{"compound": "white tin (Sn)", "system": "uniaxial strain ε = +1.5% along [100]", "method": "r2SCAN meta-GGA", "lattice constant c [Å]": 3.195, "density [g/cm³]": 7.115, "mean distance to the nearest neighbour [Å]": 3.054, "shortest distance from Sn to its first shell of neighbours [Å]": 3.054, "longest distance from Sn to its first shell of neighbours [Å]": 3.195, "mean transverse strain [%]": -0.503, "measured": "unstrained Sn (white tin (β, body-centred tetragonal), I41/amd): density 7.3 g/cm³; unstrained Sn (white, I41/amd): a = 5.831, c = 3.176 Å"}